| Compound | Space group | Functional | Enthalpy of mixing ΔH_mix from the F4̄3m end members AlAs and AlSb [meV/atom] |
|---|---|---|---|
| Al₂SbAs | No. 115 | PBE | 33.34 |